[DFT (r2SCAN)] 4H-silicon carbide, nearest-neighbor Oᵢ–Hᵢ pair, 4H polytype, charge +1, Cs symmetry, local vibrational mode: the 6th highest of 7, in a phonon gap (remark: its lab check passed, but had no case like this): harmonic frequency = 721 cm-1, harmonic frequency with the defect's H replaced by D = 702 cm-1, harmonic vibrational frequency with ¹⁸O substituted for ¹⁶O at the defect O atom = 702 cm-1